DFT results

* Pd-In compound Pd2In in Pnma: r2SCAN + spin-orbit coupling + Boltzmann transport (remark: the same calculation in r2SCAN missed its lab check) a-axis phonon-limited resistivity at 373 K 31.3 μΩ·cm, phonon-limited electrical resistivity along b at 373 K 13.3 μΩ·cm, c-axis phonon-limited resistivity at 373 K 9.59 μΩ·cm, ρph,avg at 373 K (average over directions) 14.2 μΩ·cm